DFT results

Q: What does r²SCAN+rVV10 give for the cubic Ag3Ge5P6 (100) surface (No. 217)?
A: The WF is 4.84 eV.

Task: estimate the r²SCAN result for the L12 Co3Pt (111) surface.
Answer: WF 5.01 eV

Q: What does r²SCAN+rVV10 give for the trigonal RhPt2 (0001) surface (No. 164)?
A: The WF is 5.67 eV.

Task: estimate the r²SCAN result for the tetragonal HfAl2Si (101) surface (No. 139).
Answer: WF 4.28 eV

Task: estimate the r²SCAN result for the tetragonal Ni15Zn4As (001) surface (No. 123).
Answer: WF 4.36 eV

Q: What does r²SCAN give for the rhombohedral Pd3Pb2S2 (0001) surface (No. 166)?
A: The WF is 4.57 eV.

Q: What does r²SCAN+rVV10 give for the trigonal AgBi5Te2 (0001) surface (No. 164)?
A: The WF is 4.10 eV.

Task: estimate the r²SCAN result for the (011) surface of MoOsB4 (Pmma).
Answer: WF 4.65 eV